r2SCAN with semicore states gives an O atom (bonded to 1 In, 1 Ga and 1 Zn at 1.84 to 2.17 Å) in a-InGaZnO4 model prepared by cooling at 270 K/ps (defect-free, quenched sample 2) (remark: such values missed their lab check; a learned potential made the glass) a nuclear quadrupole coupling constant C_Q of ¹⁷O of 5.86 MHz.
HSE06 on r2SCAN geometries gives an O atom (bonded to 4 In; 2.78 Å from the defect) at an O vacancy holding two H (charge 0; as two H on metals; the missing O was bonded to 1 In and 3 Zn; nearest metals Zn at 1.9 Å, Zn at 2.1 Å, In at 2.1 Å, Zn at 2.8 Å and Zn at 3.3 Å) in a-InGaZnO (In:Ga:Zn = 3:1:1) (remark: such values missed their lab check; a learned potential made the glass) a nuclear quadrupole coupling constant C_Q of ¹⁷O of 1.79 MHz.
HSE06 on r2SCAN geometries gives an O atom (bonded to 3 In and 1 Zn; 3.56 Å from the defect) at an O vacancy holding one H (charge +1; as H on metal; the missing O was bonded to 2 In and 2 Zn; nearest metals Zn at 2.0 Å, In at 2.2 Å, In at 2.2 Å, Zn at 2.5 Å and Zn at 3.5 Å) in amorphous In-Ga-Zn oxide (In:Ga:Zn = 2:1:1) (remark: such values missed their lab check; a learned potential made the glass) a nuclear quadrupole coupling constant C_Q of ¹⁷O of -3.14 MHz.
DFT-r2SCAN gives an O atom (bonded to 1 In and 2 Zn; 1.50 Å from the defect) at interstitial H (charge -1; as a hydroxyl; nearest metals Zn at 2.3 Å, Zn at 2.4 Å, In at 2.7 Å, Zn at 2.7 Å and Zn at 2.8 Å) in amorphous In-Zn oxide (In:Zn = 1:3) (remark: such values missed their lab check; a learned potential made the glass; it may ionize in a larger cell; metals trap two of the electrons, and in HSE06 such forms are almost never as stable as charge +1) a nuclear quadrupole coupling constant C_Q of ¹⁷O of 4.03 MHz and an EFG tensor asymmetry of 0.27.
DFT-r2SCAN gives an O atom (bonded to 1 Ga and 2 Zn at 1.86 to 1.93 Å) in gallium zinc oxide (amorphous, 1 Ga per 2 Zn) (defect-free, quenched sample 2) (remark: such values missed their lab check; a learned potential made the glass) a nuclear quadrupole coupling constant C_Q of ¹⁷O of 3.76 MHz and an EFG tensor asymmetry of 0.58.
r2SCAN with semicore states predicts that an O atom (bonded to 1 In, 1 Ga and 1 Zn at 1.81 to 2.11 Å) in a-InGaZnO (In:Ga:Zn = 1:3:2) (defect-free, quenched sample 2) (remark: such values missed their lab check; a learned potential made the glass) has a nuclear quadrupole coupling constant C_Q of ¹⁷O of 2.86 MHz.
HSE06 on r2SCAN geometries predicts that an O atom (bonded to 1 In, 1 Ga and 1 Zn; 2.89 Å from the defect) at an O vacancy (charge 0; the missing O was bonded to 1 In, 1 Ga and 2 Zn; nearest metals Zn at 1.6 Å, Ga at 1.8 Å, Zn at 1.8 Å, In at 2.9 Å and Zn at 3.4 Å) in a-InGaZnO (In:Ga:Zn = 2:1:2) (remark: such values missed their lab check; a learned potential made the glass) has a nuclear quadrupole coupling constant C_Q of ¹⁷O of 5.18 MHz.
DFT-r2SCAN gives an O atom (bonded to 2 In and 1 Zn; 3.76 Å from the defect) at interstitial H (charge +1; as a hydroxyl; nearest metals In at 2.3 Å, Zn at 2.5 Å, In at 2.6 Å, In at 2.6 Å and In at 2.9 Å) in amorphous In-Zn oxide (In:Zn = 1:1) (remark: such values missed their lab check; a learned potential made the glass; the sign means little, as η is near 1) a nuclear quadrupole coupling constant C_Q of ¹⁷O of -3.82 MHz and an EFG tensor asymmetry of 1.
LAK on r2SCAN geometries predicts that an O atom (bonded to 1 In and 3 Zn; 2.79 Å from the defect) at an O vacancy holding one H (charge -1; as H on metal; the missing O was bonded to 1 In, 1 Ga and 2 Zn; nearest metals Zn at 1.9 Å, Ga at 1.9 Å, In at 2.2 Å, Zn at 2.3 Å and Zn at 3.4 Å) in a-InGaZnO (In:Ga:Zn = 5:1:6) (remark: such values missed their lab check; a learned potential made the glass; it may ionize in a larger cell; metals trap two of the electrons, and in HSE06 such forms are almost never as stable as charge +1) has a nuclear quadrupole coupling constant C_Q of ¹⁷O of -0.97 MHz.
r2SCAN with semicore states gives an O atom (bonded to 2 In and 1 Ga at 1.84 to 2.08 Å) in a-InGaZnO (In:Ga:Zn = 10:1:1) (defect-free, quenched sample 4) (remark: such values missed their lab check; a learned potential made the glass) a nuclear quadrupole coupling constant C_Q of ¹⁷O of 5.86 MHz.
LAK on r2SCAN geometries gives an O atom (bonded to 1 In, 2 Ga and 1 Zn at 1.90 to 2.11 Å) in a-InGaZnO (In:Ga:Zn = 3:1:2) (defect-free, quenched sample 2) (remark: such values missed their lab check; a learned potential made the glass) a nuclear quadrupole coupling constant C_Q of ¹⁷O of 3.06 MHz.
r2SCAN with semicore states predicts that an O atom (bonded to 1 In and 2 Ga at 1.81 to 2.23 Å) in indium gallium oxide (amorphous, 1 In per 1 Ga) (defect-free, quenched sample 2) (remark: such values missed their lab check; a learned potential made the glass) has a nuclear quadrupole coupling constant C_Q of ¹⁷O of 4.89 MHz.